DFT results

Se5 Ta2 (space group Pmmn), -2% (001) biaxial strain / PET-MAD-S 1.6+D3(BJ) (machine-learned potential) / strain energy 5.941 meV/atom / average of the two in-plane principal stresses (tension taken as positive) -1.454 GPa
HfNb3Pt4Si4 (space group Pm) / PET-OMat-S (machine-learned potential) / heat of formation -0.89 eV per atom
Co2 Cu3 Mo1 (space group P-6m2) / DFT-PBEsol / heat of formation 0.28 eV per atom
Ge5 Hg6 In2 Sn3 Sr4 (space group Fmm2) / MS1 / density of states N(E) averaged over approximately EF ± 0.4 eV 0.284 states/eV per atom
F6 Li1 Ti1 Tl1 (space group P312) / DD-r2SCANH / calculated band gap 7.36 eV
Li4 O1 S5 Sn2 (space group Cm) / DFT-PBEsol (remark: doubtful) / ⟨ε∞⟩ 5.370 / long-wavelength index of refraction (isotropic average) 2.317
Al1 Ga4 In2 Sb7 (space group R3m), +4.5% biaxial strain in (11-20), no Poisson relaxation / DFT-r2SCAN / mean NN distance 2.764 Å / shortest bond length from In to its first coordination sphere 2.834 Å / maximum distance from In to its first-shell neighbors 2.949 Å
Pd6 Sc1 Ti1 (space group P4/mmm), -2% (001) biaxial strain / OFR2 / strain energy 8.591 meV/atom / average of the two in-plane principal stresses (tension taken as positive) -5.014 GPa
PbGeO4 (space group Cmmm) / DFT-r2SCAN / mean atomic volume 11.6 Å3/atom
Al1 La1 O6 Pt1 (space group P312) / DFT-PBEsol / mean atomic volume 12.8 Å3/atom
S1 Sb4 Se3 Te4 (space group P1), [010] axis strained uniaxially by -2% / DFT-PBEsol / lattice parameter a 7.258 Å / b-axis length 7.437 Å / c-axis lattice parameter 7.786 Å / mass density 6.159 g/cm3 / mean NN distance 2.655 Å / shortest bond length from Se to its first coordination sphere 2.595 Å
Hg2 Li1 S4 Tl1 (space group I-42m) / PBEsol+D3(BJ) / mean atomic volume 23.8 Å3/atom